* Sc2In4O9 (P-3c1), temperature: 300, mass of: Sc, mass: 114.8: Boltzmann equation in r²SCAN, with Sc's mass set to 114.8 relative coherence contribution to the lattice thermal conductivity at room temperature (BTE, r2SCAN, one element's mass changed) 5.99 %, four-phonon scattering fraction for heat-carrying modes at room temperature from the Boltzmann transport equation with r2SCAN and an altered atomic mass for one element 4.9 %, phonon mean free path at 50% cumulative lattice thermal conductivity at room temperature (BTE, r2SCAN, one element's mass changed) 100.6 nm, a-axis lattice thermal conductivity κ_lat at room temperature with mass substitution on one element (r2SCAN, phonon BTE) 12.83 W m-1 K-1, b-axis lattice thermal conductivity at room temperature (BTE, r2SCAN) with the atomic mass of one element changed 12.83 W m-1 K-1, κL along c at room temperature (r2SCAN BTE, mass of one atomic species changed) 13.33 W m-1 K-1
* Al2O6W (P42/mnm, #136), temperature: 300, mass of: W, mass: 96.0: Boltzmann equation in r²SCAN, with W's mass set to 96 relative coherence contribution to the lattice thermal conductivity at room temperature (BTE, r2SCAN, one element's mass changed) 3.79 %, four-phonon scattering fraction for heat-carrying modes at room temperature from the Boltzmann transport equation with r2SCAN and an altered atomic mass for one element 3.5 %, phonon mean free path at 50% cumulative lattice thermal conductivity at room temperature (BTE, r2SCAN, one element's mass changed) 41.8 nm, a-axis lattice thermal conductivity κ_lat at room temperature with mass substitution on one element (r2SCAN, phonon BTE) 16.74 W m-1 K-1, b-axis lattice thermal conductivity at room temperature (BTE, r2SCAN) with the atomic mass of one element changed 16.74 W m-1 K-1, κL along c at room temperature (r2SCAN BTE, mass of one atomic species changed) 14.60 W m-1 K-1
* Mg2CdZn2S5 (I-4m2), temperature: 300, mass of: Cd, mass: 200.6: Boltzmann equation in r²SCAN, with Cd's mass set to 200.6 relative coherence contribution to the lattice thermal conductivity at room temperature (BTE, r2SCAN, one element's mass changed) 2.00 %, four-phonon scattering fraction for heat-carrying modes at room temperature from the Boltzmann transport equation with r2SCAN and an altered atomic mass for one element 13.0 %, phonon mean free path at 50% cumulative lattice thermal conductivity at room temperature (BTE, r2SCAN, one element's mass changed) 55.9 nm, a-axis lattice thermal conductivity κ_lat at room temperature with mass substitution on one element (r2SCAN, phonon BTE) 9.42 W m-1 K-1, b-axis lattice thermal conductivity at room temperature (BTE, r2SCAN) with the atomic mass of one element changed 9.42 W m-1 K-1, κL along c at room temperature (r2SCAN BTE, mass of one atomic species changed) 4.93 W m-1 K-1
* chalcopyrite copper aluminum sulfide, temperature: 300, mass of: Al, mass: 63.5: Boltzmann equation in r²SCAN, with Al's mass set to 63.5 relative coherence contribution to the lattice thermal conductivity at room temperature (BTE, r2SCAN, one element's mass changed) 1.52 %, four-phonon scattering fraction for heat-carrying modes at room temperature from the Boltzmann transport equation with r2SCAN and an altered atomic mass for one element 14.0 %, phonon mean free path at 50% cumulative lattice thermal conductivity at room temperature (BTE, r2SCAN, one element's mass changed) 202.8 nm, a-axis lattice thermal conductivity κ_lat at room temperature with mass substitution on one element (r2SCAN, phonon BTE) 9.14 W m-1 K-1, b-axis lattice thermal conductivity at room temperature (BTE, r2SCAN) with the atomic mass of one element changed 9.14 W m-1 K-1, κL along c at room temperature (r2SCAN BTE, mass of one atomic species changed) 9.49 W m-1 K-1
* HgIn2S4 (Fd-3m), temperature: 300, grain: 20, mass of: Hg, mass: 24.3: Boltzmann equation in r²SCAN, with Hg's mass set to 24.3 relative coherence contribution to the lattice thermal conductivity at room temperature (BTE, r2SCAN, one element's mass changed) 11.00 %, four-phonon scattering fraction for heat-carrying modes at room temperature from the Boltzmann transport equation with r2SCAN and an altered atomic mass for one element 13.0 %, phonon mean free path at 50% cumulative lattice thermal conductivity at room temperature (BTE, r2SCAN, one element's mass changed) 98.5 nm, a-axis lattice thermal conductivity κ_lat at room temperature with mass substitution on one element (r2SCAN, phonon BTE) 3.32 W m-1 K-1, b-axis lattice thermal conductivity at room temperature (BTE, r2SCAN) with the atomic mass of one element changed 3.32 W m-1 K-1, κL along c at room temperature (r2SCAN BTE, mass of one atomic species changed) 3.32 W m-1 K-1
* Ca6ThO8 (Fm-3m), temperature: 300, grain: 20, mass of: Th, mass: 91.2: Boltzmann equation in r²SCAN, with Th's mass set to 91.2 relative coherence contribution to the lattice thermal conductivity at room temperature (BTE, r2SCAN, one element's mass changed) 10.31 %, four-phonon scattering fraction for heat-carrying modes at room temperature from the Boltzmann transport equation with r2SCAN and an altered atomic mass for one element 10.7 %, phonon mean free path at 50% cumulative lattice thermal conductivity at room temperature (BTE, r2SCAN, one element's mass changed) 26.5 nm, a-axis lattice thermal conductivity κ_lat at room temperature with mass substitution on one element (r2SCAN, phonon BTE) 4.55 W m-1 K-1, b-axis lattice thermal conductivity at room temperature (BTE, r2SCAN) with the atomic mass of one element changed 4.55 W m-1 K-1, κL along c at room temperature (r2SCAN BTE, mass of one atomic species changed) 4.55 W m-1 K-1
* AgGaSe4Zn2 (I-42m, #121), temperature: 300, mass of: Ag, mass: 63.5: Boltzmann equation in r²SCAN, with Ag's mass set to 63.5 relative coherence contribution to the lattice thermal conductivity at room temperature (BTE, r2SCAN, one element's mass changed) 3.61 %, four-phonon scattering fraction for heat-carrying modes at room temperature from the Boltzmann transport equation with r2SCAN and an altered atomic mass for one element 21.6 %, phonon mean free path at 50% cumulative lattice thermal conductivity at room temperature (BTE, r2SCAN, one element's mass changed) 70.6 nm, a-axis lattice thermal conductivity κ_lat at room temperature with mass substitution on one element (r2SCAN, phonon BTE) 4.03 W m-1 K-1, b-axis lattice thermal conductivity at room temperature (BTE, r2SCAN) with the atomic mass of one element changed 4.03 W m-1 K-1, κL along c at room temperature (r2SCAN BTE, mass of one atomic species changed) 3.82 W m-1 K-1
* FeSi-type osmium monosilicide (P213, #198), temperature: 300, mass of: Os, mass: 101.1: Boltzmann equation in r²SCAN, with Os's mass set to 101.1 relative coherence contribution to the lattice thermal conductivity at room temperature (BTE, r2SCAN, one element's mass changed) 1.00 %, four-phonon scattering fraction for heat-carrying modes at room temperature from the Boltzmann transport equation with r2SCAN and an altered atomic mass for one element 4.0 %, phonon mean free path at 50% cumulative lattice thermal conductivity at room temperature (BTE, r2SCAN, one element's mass changed) 51.9 nm, a-axis lattice thermal conductivity κ_lat at room temperature with mass substitution on one element (r2SCAN, phonon BTE) 19.77 W m-1 K-1, b-axis lattice thermal conductivity at room temperature (BTE, r2SCAN) with the atomic mass of one element changed 19.77 W m-1 K-1, κL along c at room temperature (r2SCAN BTE, mass of one atomic species changed) 19.77 W m-1 K-1